First-principles data

Q: What does optB88-vdW//rev-vdW-DF2 give for chd adsorbed on Al-terminated RuAl(100) precovered with 9.3 Al per nm² (1.07 nm² cell, chd: 1,3-cyclohexadiene) (remark: the same calculation in rev-vdW-DF2 missed its lab check on clean surfaces)?
A: The adsorbate binding energy (negative = attractive) is -1.45 eV and the shift in adsorption energy vs. the clean surface (positive if weaker) is 0.37 eV.